| crystal | symmetry | system | functional | result |
|---|---|---|---|---|
| TiNbO4 | I-4m2 | +1.6% uniaxial strain along [110], other dimensions held | r2SCAN | DOS within ~0.2 eV of E_F 0.403 states/eV per atom; spin polarization near E_F 78.23 %; max. atomic spin moment m_s 0.522 μ_B; strain energy 2.327 meV/atom; uniaxial stress (+ tensile, − compressive) 4.239 GPa |
| BaMn2SbBi | P3m1 | - | optB88-vdW | DOS within ~0.2 eV of E_F 0.313 states/eV per atom; max. atomic spin moment m_s 3.690 μ_B |